LDA gives an α-In₂Se₃-type monolayer of AlInS₃ (S-Al-S-In-S from the bottom) (polar form taken as the one with the 4-coordinated metal below, here a different polar stacking, AbBaC, on its own optimized lattice) (remark: not checked against measurements) an energy relative to the polar form of -6.27 meV per 5-atom cell. r2SCAN+rVV10 predicts that ZnEt2 adsorbed on zinc-blende ZnS(110), with one H2S for each top Zn, a third of them split into SH and H (molecular adsorption, coverage 0.82 nm⁻²) has a net atoms-in-molecules (Bader) charge on the adsorbate of -0.03 e and a vacuum energy level shift on adsorption of 0.07 eV. rev-vdW-DF2 gives an ordered monolayer of the sulfonic acid C6H6O3S (R-SO3H → RSO3* + ½ H2, R = phenyl) on bare Ta(110) (4.35 molecules per nm², 2 per cell) (remark: this kind of calculation missed its lab check; such tilts were far too large) an avg. tail tilt vs. surface normal of 4 °. rev-vdW-DF2 predicts that the band of the bend of OH bonded to two Al (the 3rd highest in wavenumber of 3 such; one mode per cell) at the reacting site before the step O-H* + HfCl4 → O-HfCl3* + HCl on a-Al₂O₃ with 7.2 surface OH sites per nm² (supercell cross-section 1.1 nm²) (remark: not checked against measurements; one small patch, and a learned potential made the glass; other bonds also changed, which the equation doesn't show; less sure, as it couples to atoms that were held) has an integrated IR absorption intensity per cell, polarised along the surface normal of 2.7 km/mol. r2SCAN-D4/SMD//B3LYP-D4 predicts that the aqueous cleavage of the Si-H bond of Si(SiH3)2(OH)-H (a cluster model of silicon) by HF2⁻ with NH4⁺ (3 further explicit waters, etchant at 1 mol/L, its parts already together, associative path) (remark: this method missed its lab check; the change with temperature is unreliable) has a log10 of the Eyring rate constant per bond (s⁻¹) at 80 °C and 1 M preassociated etchant of 3.1. RPBE//rev-vdW-DF2 predicts that COOH adsorbed on Ru(101̄5) precovered with 2.4 Me-amd per nm² (1.69 nm² cell, Me-amd: N,N'-dimethylacetamidinate) (remark: the same calculation in rev-vdW-DF2 missed its lab check on clean surfaces; the clean surface's cell may differ in width) has an adsorption energy difference from the bare surface (positive if weaker) of 0.50 eV. HSE06-D3(BJ)//r2SCAN+rVV10 with a ωB97M-V cluster correction predicts that the etch step (*Ge)2SiCl2 + Cl(g) → (*Ge)SiCl3 + *Ge• (Cl• breaking the Si-Ge back bond, from the Si side; once the site has reacted with 1 Cl2) on Si₀.₅Ge₀.₅(100)-(2×1) surface, each dimer atom capped by one Cl (1.22 nm² cell, Si site starting with 2.03 and 2.09 Å bonds to Cl and 2.37 and 2.43 Å bonds to Ge) (remark: r2SCAN+rVV10 missed its lab check on barriers; a higher saddle may lie on the way; includes the strain of a crowded layer; one random arrangement of the alloy; semilocal DFT tends to lower or remove radicals' barriers; the path was followed in a higher electronic state; the saddle covers only a later part of the step; the saddle may be that of another motion) has an intrinsic barrier from the adsorbed state of -0.03 eV. PBEsol on HSE06 geometries predicts that the magnesium-sulfur pair (Mg_C–S_C) in C (#227) (charge -1, spin 1/2, about Cs symmetry, nucleus: C with 4 C at 1.54 to 1.55 Å, 3.07 Å from the atom with the most spin) (remark: this charge is never the stable one; probably depends on the cell's size) has a ¹³C Fermi contact term a of 35.3 MHz, a ¹³C anisotropic hyperfine parameter b (A∥ = a + 2b) of 0.80 MHz and a local spin population from Voronoi analysis of 0.010 electrons. PBEsol on HSE06 geometries gives Se on As's site next to interstitial H in zinc-blende GaAs (F-43m) (charge +1, spin 1/2, about C3v symmetry, nucleus: As with 4 Ga at 2.42 to 2.46 Å, 3.63 Å from the atom with the most spin, mean of 3 alike) (remark: this charge is never the stable one) a ⁷⁵As nuclear quadrupole coupling constant of 11.5 MHz and a local spin population from Voronoi analysis of 0.010 electrons. HSE predicts that Ag on Zn's site next to S on O's site in wurtzite ZnO (P63mc) (in its lowest form at each charge) (remark: not checked against measurements) has a change in defect formation energy at -1.5% volumetric strain under hydrostatic deformation, charge state 0 of 243 meV, a change in defect formation energy at +1.5% volumetric strain under hydrostatic deformation, charge state 0 of -236 meV, a change in defect formation energy at -2% biaxial strain in the (001) plane for charge state 0 of 494 meV, a change in defect formation energy at +2% biaxial strain in the (001) plane for charge state 0 of -503 meV, a formation enthalpy change of the defect in charge state 0 with uniaxial loading along [100] to -1% strain, preferred orientation of 67 meV and a formation enthalpy change of the defect in charge state 0 with uniaxial loading along [100] to +1% strain, preferred orientation of -75 meV. PBEsol on r2SCAN geometries predicts that an extra Rh atom in borophosphosilicate glass with three B and two P to 14 Si (charge -1, Fermi level at mid-gap, mean over cells' lowest sites) (remark: not checked against measurements; the glass is a bond-switching model) has a solution energy relative to bulk Rh of 4.07 eV and a solution energy relative to an isolated Rh atom of -2.61 eV. HSE gives the arsenic-vacancy pair (As_Ge–V_Ge) in rutile GeO₂ (charge -2, spin 1/2, about C1 symmetry, nucleus: O with 2 Ge at 1.77 Å, 2.79 Å from the atom with the most spin) an isotropic hyperfine parameter a for ¹⁷O of -7.49 MHz, an anisotropic part b of the ¹⁷O hyperfine interaction (A∥ = a_iso + 2b) of -3.30 MHz, a local spin population from Voronoi analysis of 0.018 electrons, a net s-electron spin within the atom's projector augmented-wave sphere of 0.001 electrons and a site-projected net spin of p character (PAW sphere) of 0.015 electrons. LAK on r2SCAN geometries predicts that an In atom (bonded to 5 O; to 6 O without the defect; 3.91 Å from the defect) at an O vacancy (charge +2; the missing O was bonded to 3 In and 1 Zn; nearest metals Zn at 2.1 Å, In at 2.5 Å, In at 2.6 Å, In at 2.8 Å and Zn at 3.1 Å) in amorphous oxide with a metal composition of In:Ga:Zn = 5:1:3 (remark: such values missed their lab check, which had only other elements; a learned potential made the glass; includes a lasting rearrangement of the glass) has a C_Q(¹¹⁵In) of -278 MHz. HSE predicts that the beryllium-silicon pair (Be_B–Si_B) in h-BN (charge +1, S = 1/2, close to C1 site symmetry, experimental lattice parameters) has a summed spin population Σρ(B) of -0.06 electrons, a summed spin population Σρ(Be) of 0.00 electrons, a summed spin population Σρ(N) of 1.06 electrons and a summed spin population Σρ(Si) of 0.00 electrons. rev-vdW-DF2 with spin-orbit coupling predicts that a 6-layer stack of WS₂ in AbA BcB AbA BcB CaC AbA stacking (bottom-up stacking notation, uppercase anions) (remark: not checked against measurements) has an Ev(Γ) vs. top-surface vacuum level of -5.444 eV, a wavefunction weight on layer 1 from the bottom at the valence band edge Ev of 1 %, a wavefunction weight on layer 2 from the bottom at the valence band edge Ev of 4 %, a wavefunction weight on layer 3 from the bottom at the valence band edge Ev of 11 %, a wavefunction weight on layer 4 from the bottom at the valence band edge Ev of 29 % and a wavefunction weight on layer 5 from the bottom at the valence band edge Ev of 40 %. r2SCAN with HSE06 band edges gives lead substituting for aluminum (Pb_Al) in InAlP₂ (#115) (remark: this method missed its lab check) a most positive stable charge of 1 e and a lowest stable net charge of -1 e. HSE06 on r2SCAN geometries gives an O atom (bonded to 1 In, 1 Ga and 2 Zn; 3.52 Å from the defect) (the lower in coupling of 2 such) at interstitial H (charge +1; as a hydroxyl; nearest metals Ga at 2.4 Å, Ga at 2.5 Å, Zn at 2.8 Å, In at 3.4 Å and Zn at 3.5 Å) in amorphous oxide with a metal composition of In:Ga:Zn = 1:3:6 (remark: such values missed their lab check; a learned potential made the glass) a ¹⁷O quadrupolar coupling constant C_Q of -4.44 MHz. ωB97M-V//r2SCAN+rVV10 gives the ligand transfer F* + AlCl3 → Cl* + AlFCl2, which hands Cl to a top Li atom (originally bonded to 5 F) on (100) LiF (1.18 nm^2 surface supercell) (remark: not checked against measurements) an adsorption energy of the unreacted molecule (negative = exothermic) of -1.82 eV, a net reaction energy including product desorption, relative to the separated reactants of 0.03 eV, an energy of reaction from the isolated reactants to the adsorbed products, without desorption of -1.73 eV and a desorption energy of the product molecule of 1.75 eV. harmonic transition-state theory on r2SCAN+rVV10//rev-vdW-DF2 predicts that cleavage of one Al–N(CH₃)₂ bond in adsorbed Al(N(CH₃)₂)3 to give Al(N(CH₃)₂)2* + N(CH₃)₂* on the mixed-terminated (Al/Sc) Al₃Sc(111) slab precovered by 7.9 Br atoms per nm² (cell cross-section 2.03 nm^2) (remark: the same calculation in rev-vdW-DF2 missed its lab check on clean surfaces' barriers; the surface itself rearranges; the layer rearranges into a higher form than its reference, and a lower one may exist; only an estimate, as no saddle converged; may be too fast, as any rise to the separated fragments isn't counted) has a decadic logarithm of the forward rate coefficient in s⁻¹ at 200 °C of -12.1, a decadic logarithm of the forward rate coefficient in s⁻¹ at 300 °C of -8.1, a decadic logarithm of the forward rate coefficient in s⁻¹ at 400 °C of -5.3 and a log10 of the unblocked reaction probability per gas-surface encounter at 300 °C (no blocking by the layer) of -18.8. DD-RSH-CAM predicts that rhenium substituting for arsenic (Re_As) in monoclinic As₂Te₃ (4i Wyckoff site, 6 Te neighbours, mean distance 2.87 Å) (remark: this charge state isn't settled) has a shortest Re–Te bond length, q = +1 of 2.66 Å, a rhenium displacement from the lattice site in the +1 charge state of 0.13 Å, a shortest Re–Te bond length, q = 0 of 2.67 Å, a rhenium displacement from the lattice site in the 0 charge state of 0.16 Å, a shortest Re–As bond length, q = -2 of 2.44 Å and a rhenium displacement from the lattice site in the -2 charge state of 0.57 Å. GGA-PBEsol predicts that a single Co adatom on 1 ML pseudomorphic Cu/Rh(111) (remark: the added element's arrangement is assumed) has a distance to the closest Cu atom at the energetically most favorable site of 2.30 Å, a height h at the preferred adsorption site, above the top atom of the clean surface of 1.59 Å, a net Bader charge at the lowest-energy adsorption site of 0.14 e, an abs(ms) of the adatom from Hirshfeld partitioning, lowest-energy adsorption site of 2.09 μB and an E_hcp − E_fcc of 0.032 eV. B3LYP-D4/C-PCM gives the first transition state in the aqueous cleavage of the Si-O bond of Si(NH2)3-OSiH3 (a cluster model of silicon oxynitride) by HO2⁻ (keeping its O-O bond) (3 further explicit waters, etchant at 1 mol/L, associative path; at this point: Si-O forms and H transfer) a Si–O_LG distance (LG: leaving group) of 1.690 Å, an abs(ν_imag) of 109 cm^-1, a forming Si–O bond distance of 2.318 Å and a ∠(incoming group···central atom–leaving group) of 179 °. binary-encounter-Bethe (BEB) theory on Hartree-Fock orbitals with an ωB97M-V threshold gives gaseous Y(NH2)(OEt)2 (name: amidodiethoxoyttrium) (remark: not checked against measurements) a peak electron-impact TICS of 20.7 Å² and an electron impact energy at maximum σ_ion of 80 eV. PBE0-D3(BJ)//ωB97X-D3(BJ) predicts that the gas-phase dissociative electron attachment e⁻ + TeMe(NHtBu) → TeMe⁻ + NHtBu (remark: not checked against measurements) has a thermodynamic energy threshold E_thr at 0 K of 0.37 eV. LAK on r2SCAN geometries gives an O atom (bonded to 3 Ga at 1.81 to 1.94 Å) in am-Ga₂O₃ (non-defective cell, melt-quench realization 5) (remark: such values missed their lab check; a learned potential made the glass) a ¹⁷O quadrupolar coupling constant C_Q of -5.42 MHz. r²SCAN gives VAl3 (I4/mmm) (D022 structure, in tension along [110], other stresses relaxed) a transverse strain perpendicular to the loading direction and to [001] at 15% tensile strain of -0.6 %, a transverse strain perpendicular to the loading direction and to [001] at 17.5% tensile strain of -0.7 %, a transverse strain perpendicular to the loading direction and to [001] at 20% tensile strain of -0.7 % and a transverse strain perpendicular to the loading direction and to [001] at 22.5% tensile strain of -0.8 %. rev-vdW-DF2 gives the reaction ZrBr4(g) + 4 SiH2I2(g) → ZrSi2(s) + 2 SiBr2(g) + 4 H2(g) + 8 I(g) (remark: this method missed its lab check, putting depositions too far uphill) a reaction energy from total electronic energies of 17.01 eV, a reaction Gibbs energy at 200 °C with all gaseous species at partial pressures of 1 bar of 12.36 eV, a reaction Gibbs energy at 300 °C with all gaseous species at partial pressures of 1 bar of 11.42 eV and a reaction Gibbs energy at 400 °C with all gaseous species at partial pressures of 1 bar of 10.48 eV. transition-state theory on HSE06-D3(BJ)//r2SCAN+rVV10 predicts that the reaction Si-H* + Sb(NMe2)3 → Si-Sb(NMe2)2* + HNMe2 (ligand exchange on a hydrogen-ended surface) on H-passivated Si(100)-(2×1), each dimer atom bonded to one H (periodic surface cell, 1.18 nm²) (remark: not checked against measurements) has a log k (base 10, s⁻¹) referenced to the adsorbed state, T = 100 °C of 5.7, a log k (base 10, s⁻¹) referenced to the adsorbed state, T = 200 °C of 7.1, a log k (base 10, s⁻¹) referenced to the adsorbed state, T = 300 °C of 8.1 and a log k (base 10, s⁻¹) referenced to the adsorbed state, T = 400 °C of 8.7. harmonic transition-state theory on optB88-vdW//rev-vdW-DF2 gives the reaction ZrCp2Cl2* + AlI3* → ZrCp2Cl* + AlClI3* on Al-terminated D023-ZrAl3(110) (remark: the same calculation in rev-vdW-DF2 missed its lab check on barriers; only an estimate, as no saddle converged; further bonds break past the saddle) a 300 °C reverse rate constant per site at unit coverages, log10(k/s⁻¹) of 12.7. HSE06 on r2SCAN+rVV10 geometries predicts that Pca2₁ ZrO₂ with 3.12% Zn on cation sites, compensated by vacancies on 1.56% of O sites (Zr₃₁ZnO₆₃ SQS (one configuration), (001) film strained biaxially by +2%, collective polarization reversal with role reversal of polar and spacer layers) has a calculated E_gap (at the transition state) of 5.07 eV. DLPNO-CCSD(T)/CBS//B3LYP-D4 plus ωB97M-V/SMD solvation gives aqueous Si-O scission with OH⁻ as the etching species (SiF₃-OSi(OH)₃ cluster for SiO₂) (with 1 additional explicit H₂O, etchant 1 mol/L, alternative associative mechanism, not the lowest-barrier path found) (remark: this method missed its lab check; with so few waters the barrier may be far off) a Gibbs free energy of activation ΔG‡ at 25 °C for the greatest climb from the reactants or any previously reached minimum of 89.4 kJ/mol. r2SCAN+rVV10 with HSE06 band edges predicts that rhodium substituting for aluminum (Rh_Al) in AlSb (under the most favourable growth conditions for the dopant, Δμ_Rh = -1.83 eV and Δμ_Al = -0.48 eV relative to the elemental phases) (remark: not checked against measurements) has a defect formation energy with EF halfway between the VBM and CBM of 3.35 eV.